Simulation summary

optB88-vdW//rev-vdW-DF2 run on *SiHF₂ → *SiHF + *F on NbSi₂(10-12) (Si-terminated) (remark: not checked against measurements; the surface itself rearranges) finished: reaction energy (each species adsorbed separately) = -0.10 eV
r2SCAN-D4//PBE0-D3(BJ) run on the gas-phase reaction HfCp(NMe2)3 + HF → HfF(NMe2)3 + CpH (remark: not checked against measurements) finished: reaction enthalpy at 298 K = -48.4 kJ/mol
PBE0-D3(BJ)//ωB97X-D3(BJ) run on the gas-phase dissociative ionization e⁻ + MoOS → MoS + O⁺ + 2 e⁻ (remark: not checked against measurements) finished: thermochemical threshold energy at 0 K = 19.87 eV
r2SCAN with half a core hole run on amorphous form of InGaZnO₄, O atom (neighbours In at 2.06 Å (which has 4 O), Zn at 2.16 Å (5 O), In at 2.21 Å (6 O), In at 2.24 Å (6 O)), defect-free, quenched sample 8, 1 eV broadening, energy scale calibrated to ZnO's measured peak (remark: not checked against measurements; a learned potential made the glass) finished: peak cross-section of the O K-edge absorption (1st of 2 peaks) = 1.01 Mb, peak cross-section of the O K-edge absorption (2nd of 2 peaks) = 0.99 Mb
transition-state theory on HSE06-D3(BJ)//r2SCAN+rVV10 run on amorphous WO₃ with 4.1 OH/nm² (model of the native oxide on W), reaction O-H* + MoO2Cl2 → O-MoO2Cl* + HCl at a full inhibitor layer of bis(dimethylamino)dimethylsilane (bound by SiMe2(NMe2)2 + 2 H* → SiC4H13N* + C2H7N; 2.0 per nm²), less one molecule per cell,, 1.46 nm² cell, gas at 10 Pa (remark: not checked against measurements; one patch of a glass that a learned potential made; with estimated vibrations) finished: Arrhenius activation energy of desorption of the gaseous product (400 °C) = 0.56 eV, log10 of the rate constant of desorption of the gaseous product in s⁻¹ (400 °C) = 11.6
DFT (r2SCAN) run on Th-doped Ir Σ5 (310)[001] symmetric tilt grain boundary (fcc), one solute atom per 0.94 nm² (remark: not checked against measurements) finished: free-surface segregation energy from a substitutional site in bulk Ir (negative if bound) (solute left where the cleavage finds it) = -5.12 eV
RPBE//r2SCAN+rVV10 run on initially bare Ni(100), after adsorbing 1.0 N per nm², 0.96 nm² cell (remark: its electronic state is in doubt; r2SCAN+rVV10 missed its lab check on level shifts) finished: work function = 4.83 eV, change in work function from the unmodified surface = 0.05 eV
hybrid DFT (HSE06) run on near-interface H interstitial in the m-HfO₂(001)/a-SiO₂ stack, 1.5 Å into the amorphous SiO2 from interface 1, bonded to 1 O at charge +1, bonded to 1 Hf + 1 Si at charge -1 (remark: one site in one model; a metastable level; the H stays a proton, with its electrons on the stack's own atoms; this method missed its lab check; includes rebonding) finished: vertical level above valence band of monoclinic HfO2 (charge 0 to +1) = 4.01 eV, relaxation energy after the vertical transition (charge 0 to +1) = 1.25 eV, mass-weighted displacement ΔQ between the charge states (+1/0) = 8.9 amu^½ Å
DFT (PBEsol) run on asymmetric 52.2° grain boundary (5 -11 3)/(-5 -9 7) (Σ31) in fcc Rh (remark: not checked against measurements) finished: grain boundary energy = 1.47 J/m²
scalar-relativistic Hartree-Fock run on an isolated pair of neutral Ne and Ba atoms, lowest electronic state found, spin-unrestricted (remark: the basis may hold a barely bound electron too tightly; unlike r2SCAN's) finished: net number of unpaired spins (0.35 Å apart) = 2
CCSD(T)//ωB97X-D3(BJ) run on gas-phase dissociation OsCp → Os + Cp (remark: not checked against measurements; some of this molecule's thresholds have a large triples correction; a structure keeps a stray imaginary mode) finished: bond dissociation energy at 0 K = 3.41 eV
r2SCAN+rVV10 run on pristine (-111) facet of m-HfO₂, surface Hf atom (bonded to 6 O, and to O of the adsorbate; 1.3 Å below the adsorbate-free surface's top heavy atom) beside intact adsorbed MeOH, coverage 0.76 per nm² finished: shortest bond length Hf-O = 2.09 Å, longest bond length Hf-O = 2.21 Å, bond length Hf-O (to the adsorbate) = 2.22 Å
DFT (r2SCAN) run on hcp-Hf symmetric tilt GB, GB plane (11-24), tilt axis [1-100] (remark: not checked against measurements) finished: work of cleaving the perfect crystal on the boundary's planes = 4.40 J/m²
rev-vdW-DF2//r2SCAN+rVV10 run on clean TiN(100), bis(ethylbenzene)molybdenum adsorbed on a full inhibitor layer of trimethoxy(propyl)silane (bound by Si(nPr)(OMe)3 → SiC5H13O2* + CH3O*; 1.7 per nm²), less one molecule per cell,, 1.78 nm² cell (remark: not checked against measurements; its electronic state is in doubt) finished: molecular adsorption energy (negative if bound) = -0.81 eV
DFT (r2SCAN) run on MoSi2 (space group I4/mmm), C11b structure, in shear on (011) along [100], other stresses relaxed (remark: not checked against measurements; approximate; only a few wavevectors were tested) finished: true stress at the first instability (by a soft phonon) = 27.3 GPa, engineering shear strain at the first instability = 16.8 %
transition-state theory on optB88-vdW//r2SCAN+rVV10 run on clean Ru(0001), reaction [C6H13S]* + Ru(tmm)(CO)3 → [C6H13S]Ru(tmm)(CO)2* + CO (Ru(tmm)(CO)3 = tricarbonyl(trimethylenemethane)ruthenium) at a full inhibitor layer of hexanethiol (bound by HexSH → C6H13S* + ½ H2; 5.7 per nm²), 1.57 nm² cell, gas at 10 Pa (remark: not checked against measurements; a higher saddle may lie on the way; a spectator ligand has slipped on or left its metal; from a constrained structure, not a true saddle; with estimated vibrations) finished: log10 of the net rate per site in s⁻¹, ignoring competing reactions (150 °C) = -32.3, log10 of the net rate per site in s⁻¹, ignoring competing reactions (250 °C) = -26.4, log10 of the net rate per site in s⁻¹, ignoring competing reactions (350 °C) = -22.3
HSE06 ΔSCF on r2SCAN+rVV10 geometries run on AlN(10-10) slab with each top Al terminated by a single NH₂ and each top N by a single H, Al atom (in C2H6Al; bonded to 2 C, and to 2 N of the surface) of the adsorbed product of the step N-H* + AlMe3 → N-AlMe2* + CH4, coverage 1.08 per nm² (remark: not checked against measurements; the product may have lower forms) finished: core-level Al 2p3/2 binding-energy shift (relative to Al bonded to 3 C in gaseous AlMe3) = -2.17 eV
PBE0-D3(BJ)//ωB97X-D3(BJ) run on gaseous TiCl3(NEtMe), name: trichloro(ethylmethylamido)titanium (remark: not checked against measurements; the ion is at best metastable) finished: adiabatic ionization energy = 8.50 eV
LC-ωPBE-D3(BJ)/SMD//B3LYP-D4 run on Si–O bond cleavage in Si(OCH₃)₂(CH₂CH₂CH₃)-OCH₃ via acid hydrolysis with H₃O⁺ in water, 3 further explicit waters, etchant at 1 mol/L, associative path (remark: this method missed its lab check; probably too high, as the hydronium must stay beside the bond) finished: Gibbs energy of the reactant complex relative to the separated reactants (25 °C) = 23.1 kJ/mol, Gibbs energy of the first transition state relative to the separated reactants (Si-O forms, 25 °C) = 88.8 kJ/mol, Gibbs energy of the intermediate relative to the separated reactants (adduct, 25 °C) = 75.3 kJ/mol, Gibbs energy of the second transition state relative to the separated reactants (Si-O breaks and H transfer, 25 °C) = 78.7 kJ/mol, Gibbs energy of the product complex relative to the separated reactants (25 °C) = 26.0 kJ/mol
ωB97M-V//ωB97X-D3(BJ) run on gas-phase dissociative ionization e⁻ + GeMe3(OSiMe3) → GeMe3⁺ + OSiMe3 + 2 e⁻ (remark: not checked against measurements) finished: thermochemical threshold energy at 0 K = 11.01 eV
r2SCAN+rVV10 run on C2H2 adsorbed on amorphous SiO2 with 4.1 OH per nm², coverage 0.69 per nm², intact (remark: one small patch, and a learned potential made the glass; the surface is metastable, as it has a lower form; at best metastable, as a reacted form is lower in r2SCAN+rVV10) finished: shortest nonbonded distance from adsorbate C to surface H = 2.17 Å, largest change in C-H bond length on adsorption = 0.009 Å, largest change in C-C bond length on adsorption = 0.003 Å
DFT (r2SCAN) run on amorphous phase of In-Ga-Zn-O with 5:1:3 cation stoichiometry, O atom (bonded to 2 In and 2 Zn; 3.23 Å from the defect) at an O vacancy holding one H (charge +1; as H on metal; the missing O was bonded to 2 In and 1 Zn; nearest metals In at 2.1 Å, In at 2.1 Å, Zn at 2.2 Å, In at 3.2 Å and Zn at 3.2 Å) (remark: such values missed their lab check; a learned potential made the glass) finished: quadrupole coupling C_Q of ¹⁷O = 5.36 MHz, field-gradient asymmetry η = 0.13
scalar-relativistic LDA run on Ca–Fe pair (neutral atoms, isolated), lowest electronic state found, relative to the separate atoms (remark: not checked against measurements) finished: interaction energy (1.8 Å apart) = -1.207 eV, interaction energy (2 Å apart) = -1.628 eV, interaction energy (2.2 Å apart) = -1.653 eV
DFT (r2SCAN) run on V_O in amorphous In-Zn-O (In:Zn = 2:1 at. ratio), 168-atom sample no. 1, Fermi level at the conduction band minimum, against ½O2 (remark: a learned potential made the glass; not checked against measurements) finished: formation energy at the most stable site (charge +2) = 1.24 eV, formation energy at the most stable site (charge 0) = 2.29 eV